DFT results

Si2Ti, thin film exposing the (001) face, roughly 8 Å in thickness, outermost Ti sites occupied by Ta
functional: DFT (PBEsol)
work function φ: 4.25 eV

CuO3Sr2 [Immm], (010) face, 6.0 Å thin film
functional: DFT (PBE)
work function φ: 3.48 eV